DFT results

Crystal, Symmetry, System, Method, Remark, Result
MoP, P-6m2, "O trapped at a vacancy of Mo, O next to 2 Mo and 4 P, including the vacancy's formation, O taken from H2O with release of H2, removed Mo referred to the pure element", r2SCAN+rVV10 on rescaled r2SCAN geometries, not checked against measurements, energy of solution ΔE_sol (ZPE not included) 4.11 eV; impurity solution energy after r2SCAN zero-point correction 3.87 eV
interstitially incorporated Nb in amorphous WSi2, -, "geometry-optimized from the largest cavities, site average", RPBE on r2SCAN geometries, not checked against measurements; a learned potential made the glass, solution energy referenced to bulk Nb -0.80 eV
HfN, #225, "point defect Fe(Hf), element-rich limits at μi = μi(pure element) or where a vacancy formation energy reaches zero, other compounds neglected", PBEsol on r2SCAN geometries, not checked against measurements, "defect formation energy of dissolved Fe, Hf-rich chemical potentials, bulk Fe reference 3.15 eV; defect formation energy of dissolved Fe, N-rich chemical potentials, bulk Fe reference 1.25 eV"
RuO2, #136, "B at a vacancy trap on the Ru sublattice, B coordinated by 3 O, vacancy formation energy included, referenced to α-rhombohedral B and elemental Ru", RPBE on rescaled r2SCAN geometries, "not checked against measurements; run without spin, though r2SCAN would give the crystal moments", energy of solution ΔE_sol (ZPE not included) -1.59 eV
NiSi2, #225, "point defect Co(Si), element-rich limits at μi = μi(pure element) or where a vacancy formation energy reaches zero, other compounds neglected", RPBE on r2SCAN geometries, not checked against measurements, "defect formation energy of dissolved Co, Ni-rich chemical potentials, bulk Co reference -0.46 eV; defect formation energy of dissolved Co, Si-rich chemical potentials, bulk Co reference 0.01 eV"
Ni2Si, #62, point defect Cd(i), PBEsol on r2SCAN geometries, "not checked against measurements; the whole cell distorts, so it may depend on the cell's size; it pushes an atom of Ni off its site", solution energy of Cd relative to bulk Cd 5.34 eV
ScAl, #221, point defect Li(Al), optB86b-vdW on r2SCAN geometries, not checked against measurements, solution energy of Li relative to bulk Li and bulk Al 0.54 eV
Nb2N, #162, point defect Ta(Nb), RPBE on r2SCAN geometries, not checked against measurements, solution energy of Ta relative to bulk Ta and bulk Nb 0.02 eV
ruthenium aluminide, Pm3̄m, bismuth-for-aluminum substitution, r2SCAN, not checked against measurements, solution energy of Bi relative to bulk Bi and bulk Al 3.01 eV
PtAl2, #225, point defect Be(Pt), r2SCAN, not checked against measurements, solution energy of Be relative to bulk Be and bulk Pt 2.90 eV
Zr, #194, point defect Li(Zr), RPBE on r2SCAN geometries, not checked against measurements, solution energy of Li relative to bulk Li 0.64 eV
interstitial Ni atom in organosilicate glass (SiCOH) with 25% CH2 bridges, -, "in charge state +1, EF = (E_VBM + E_CBM)/2, averaged over the most favourable site per cell", PBEsol on r2SCAN geometries, not checked against measurements; the glass is a bond-switching model, solution energy referenced to bulk Ni 3.44 eV; solution energy relative to a free nickel atom -2.01 eV